Calculated properties

added hydrogen atom in amorphous Ti42C17N41, mean value for the set of cells / r2SCAN on a learned potential's geometries (remark: a learned potential made the glass; too high, as those sites weren't relaxed in DFT) / median energy of metastable sites above the most stable site: 1.44 eV